Computed values

rigid-ion Morse (force field) gives Co3Al2GeO8 (Imm2) (uniaxially strained by -2.25% along [100]) an energy relative to the unstrained cell of 3.470 meV/atom and a uniaxial stress, positive in tension of -5.105 GPa. r2SCAN predicts that Ge9SnSi2 (Cm) (+4.5% strain along [010], no Poisson relaxation) has an energy relative to the unstrained cell of 19.09 meV/atom and a uniaxial stress, positive in tension of 5.852 GPa. PBEsol predicts that SnSiO4 (Cmmm) (-3% biaxial strain in the (001) plane, other dimensions held) has an energy relative to the unstrained cell of 33.75 meV/atom and a mean in-plane stress, positive in tension of -19.03 GPa. EAM (force field) predicts that Ti3CuAl2 (P2/m) (+1% isotropic strain within the (001) plane) has an energy relative to the unstrained cell of 1.721 meV/atom and a mean in-plane stress, positive in tension of 1.632 GPa. SevenNet-l3i5 (machine-learned potential) gives Li4MoFe3P4 (Amm2) (-3% biaxial strain in the (100) plane) an energy relative to the unstrained cell of 12.01 meV/atom and a mean in-plane stress, positive in tension of -4.807 GPa. GFN1-xTB (tight binding) predicts that Mo4S4Se3Te (P3m1) (+2.25% isotropic strain within the (0001) plane) (remark: doubtful: it relaxed to a cell whose proportions differ from the given one's by over 8%) has an energy relative to the unstrained cell of 9.200 meV/atom and a mean in-plane stress, positive in tension of 3.312 GPa. GFN1-xTB (tight binding) gives Co3PdSi4 (R3) (+1% isotropic strain within the (10-10) plane) an energy relative to the unstrained cell of 1.662 meV/atom and a mean in-plane stress, positive in tension of 2.068 GPa. GFN1-xTB (tight binding) predicts that Ga6N5P (Cm) (+4.5% isotropic strain within the (001) plane) has an energy relative to the unstrained cell of 26.17 meV/atom and a mean in-plane stress, positive in tension of 6.065 GPa. CHGNet 0.3.0 (machine-learned potential) predicts that MgZnO2 (R-3m) (uniaxially strained by -3% along [0001]) has an energy relative to the unstrained cell of 5.651 meV/atom and a uniaxial stress, positive in tension of -5.904 GPa. PET-OMat-S (machine-learned potential) gives CuPt2FeO4 (C2/m) (+3% isotropic strain within the (010) plane) an energy relative to the unstrained cell of 22.15 meV/atom and a mean in-plane stress, positive in tension of 10.08 GPa. PET-OMat-S (machine-learned potential) gives TaNbN2 (P-6) (-2.4% isotropic strain within the (0001) plane) an energy relative to the unstrained cell of 27.27 meV/atom and a mean in-plane stress, positive in tension of -15.95 GPa. EAM (force field) gives Pt4Pd (C2/m) (-1% isotropic strain within the (001) plane) an energy relative to the unstrained cell of 2.663 meV/atom and a mean in-plane stress, positive in tension of -2.849 GPa.